PBEsol+DMFT run on CrTi3TaC5 in R3m, Hf_{Ti} (site 3 of 3), 1 out of 12 finished: largest long-lived d-shell local moment in the paramagnetic state = 1.449 μB, max. instantaneous d moment = 2.308 μB